Compound	Case	Method	Remark	Result
amorphous SiO2 with 4.1 OH per nm²	etch step (*O)2SiF2 + HCl(g) + NH3(g) → (*O)SiClF2 + *OH + NH3(g) (HCl breaking the Si-O back bond, with NH3 as the proton's relay; once the site has reacted with 1 HF), at the Si that starts bonded to F at 1.57, F at 1.58, O at 1.60 and O at 1.61 Å, whose 1.61 Å bond breaks, 1.45 nm² cell	r²SCAN+rVV10	one patch of a glass that a learned potential made; one site of one small amorphous model; the saddle covers only a later part of the step; the surface is metastable, as it has a lower form	zero-point correction to the transition-state energy (relative to the separated reactants) 0.19 eV
GeSe (amorphous)	reaction Ge-Se + HCl → Ge-Cl + H-Se of one molecule with one Ge-Se bond, attack on Ge bonded to 4 Se, cleaving one typical 2.4 Å bond to Se that bridges 2 Ge at 98°	r²SCAN+rVV10	a learned potential made the glass; the highest of 2 saddles; rough, as the saddle's unstable mode wasn't resolved; a higher saddle may lie on the way	zero-point correction to the transition-state energy (relative to the free gas and the empty glass) 0.04 eV